First-principles data

RPBE predicts that N at a vacancy of Cu near Cu on Al's site in Cu2Al3 (P-3m1) (replacing one 1a Al atom) (remark: not checked against measurements; may depend on the cell's size) has a ΔE$_{f}$ relative to interstitial N adjacent to a vacancy of Al at the Wyckoff 1a site of -1.08 eV.